TaSr2N3 (space group No. 15) / DFT-HSE06 / calculated E_gap 3.53 eV
Sc2Zn3Al (space group P63/mmc), (10-10) surface, 9.1 Å film / DFT-r2SCAN / calculated E_gap 0.00 eV
Ru6TaTi5 (space group No. 71), (001) slab, 6.5 Å film / HISS / calculated E_gap 0.00 eV
K2SBr3Cl3 (space group No. 42) / PBEsol+D3(BJ) / calculated E_gap 1.10 eV